We ran hybrid DFT (HSE06) on a lithium interstitial defect in baddeleyite-type hafnium oxide (remark: shallow levels aren't counted) and found that its upper limit of the stable charge-state range is 1 e.